Compound	Space group	System	Functional	Remark	Result
triclinic Ag₇Al₃	P1̄	Zn(Al) (next to 12 Ag), 1 out of 9	LDA	-	density of states within about 0.4 eV of the Fermi level 0.275 states/eV per atom
Ba3NiO4	R-3c	F substituting for O (next to 6 Ba), 1 in 16	r2SCAN+rVV10	-	net spin moment of the cell 7 μB; largest spin moment on one atom 1.365 μB
orthorhombic CoNiSi	Pnma	(110) slab, thickness t = 5.9 Å	r2SCAN	-	density of states within about 0.2 eV of the Fermi level 0.483 states/eV per atom; spin polarisation near the Fermi level -30.54 %; largest spin moment on one atom 1.628 μB
Ca2TiPt3Si4	C222	Cu substituting for Pt (4-fold site), 1 in 9	BEEF-vdW	doubtful: it includes the strain energy of another functional's geometry	substitution energy 1.54 eV
tetragonal Zr₄GaSi	I422	-	HSE06	-	bulk modulus 122 GPa
trigonal Ta₂Sn₂S₇Se	P3m1	Ta(Sn)× (site 2 of 2), supercell of 48 atoms	optB88-vdW	-	density of states within about 0.4 eV of the Fermi level 0.362 states/eV per atom
tetragonal ScHfAg₄	P4/mmm	v(Sc)×, supercell of 24 atoms	LDA	-	density of states within about 0.4 eV of the Fermi level 0.553 states/eV per atom
monoclinic TiS₂I₂	C2/m	2D sheet, thickness 1 layer	HSE12s	-	computed smallest direct gap 1.919 eV
cubic Ca₂RuAlO₆	Fm3̄m	-	MACE-MPA-0 (machine-learned potential)	not the ground state	volume 11.2 Å³ per atom
cubic K₂ScRuO₆	Fm3̄m	-	r2SCAN+SOC	-	density of states within about 0.4 eV of the Fermi level 0.392 states/eV per atom
D03 Fe₃Ge	-	Al(Fe) (next to 8 Fe), 1 out of 24	r2SCAN	-	lattice constant a 5.773 Å; mean distance from the doped site to its 8 nearest neighbours 2.479 Å; change in volume per atom 1.089 %
KScSe2	R3m	-	HSE12s	-	computed band gap 2.53 eV
cubic TiAgCu₄	F4̄3m	v(Ti)×, 24-atom cell, chemical potentials of the pure elements	r2SCAN	-	formation energy 2.01 eV
In3Al5P6As2	Pm	-	HSE06	-	computed widest gap near the Fermi level 2.024 eV; computed gap between filled and empty levels 2.024 eV
monoclinic Ga₆NSb₃As₂	Pm	-	PBEsol	-	density of states within about 0.4 eV of the Fermi level 0.165 states/eV per atom
GdAlO3 perovskite	Pnma	Ni substituting for Al, 1 in 8	r2SCAN	-	net spin moment of the cell 57 μB; largest spin moment on one atom 6.928 μB